Q: What does DFT-r2SCAN give for a defect pair of a C vacancy and P on the C site in 4H-SiC (polytype 4H, defect charge -1, local symmetry C1) (remark: the structure may be metastable in r2SCAN)?
A: The average P–Si bond length over 3 bonds to the defect P is 2.159 Å and the net μ_spin is 0 Bohr magnetons.